{"formula": "BaRuB", "sg": "P4/nmm", "xc": "vdW-DF3-opt2", "calculated density [g/cm³]": 5.42, "energy above the convex hull of competing phases [meV atom⁻¹]": 7, "DOS at EF [per eV per atom]": 0.78}